[GGA-PBEsol] NiSnO2 (#194) (remark: not the ground state): calculated band gap = 0.0 eV
[DFT-LDA] InGaZnO4 (#160): calculated band gap = 1.2 eV; vs measured: InGaZnO4 (R-3m): band gap = 3.5 eV (single crystal)
[GGA-PBEsol] WCoCuAl (P4mm): calculated band gap = 0.0 eV
[revM11] PtS (P42/mmc): calculated band gap = 6.6 eV; vs measured: band gap = 0.64 eV (tetragonal, B17, polycrystal, thermal gap, p-type)
[sX-LDA] RbLi2As (#166), on the lattice of RbLi2Sb: calculated band gap = 0.7 eV
[DFT-LDA] Lu3YO (#221), at 0.5 GPa: calculated band gap = 0.0 eV
[HSE] TlHfS2Cl (#11), +3% uniaxial strain along [010]: calculated band gap = 2.2 eV
[GW (G0W0 from PBEsol)] ordered In0.25Al0.75P0.25As0.75 (#25), at 8 GPa: calculated band gap = 1.6 eV